Formula  Symmetry  Method  Remark  Result
Cs₂S₈O₂₅  P1̄  r²SCAN+rVV10  -  density 2.80 g cm⁻³; energy above the convex hull of competing phases 16 meV per atom; E_coh per atom 4.17 eV/atom
TiMnGe  Pnma  r²SCAN  -  modulus of rigidity (G) 81 GPa; elastic modulus 198 GPa
Y2HfTa2Ge4  P21/c  r²SCAN  -  density 9.71 g cm⁻³; energy above the convex hull of competing phases 22 meV per atom; E_coh per atom 5.86 eV/atom; DOS at the Fermi level 0.51 per eV per atom
LuCo2Sn  Fm-3m  r²SCAN  -  density 10.62 g cm⁻³; energy above the convex hull of competing phases 54 meV per atom; E_coh per atom 4.55 eV/atom; DOS at the Fermi level 0.25 per eV per atom
TlCdO(OH)₂F(101) surface  P2₁  HSE06, as a correction to r²SCAN+rVV10  about 1.0 eV more on a face of like energy  ionisation energy calculated with HSE06 7.02 eV; HSE06 electron affinity of the most stable surface 4.73 eV
Ti₄O(103) surface  Pmmm  r²SCAN  -  surface energy per unit area 2.34 J/m2
CaMnAlO₄  Pnma  r²SCAN  the magnetic order is undecided  maximum atomic magnetic moment μ_max 3.32 μ_B; magnetic polarization J 0.54 T; energy gain of the FM state over the most stable alternative spin configuration 0.0 meV per magnetic atom
KNiV3O9  P-6c2  PBEsol  -  density 3.06 g cm⁻³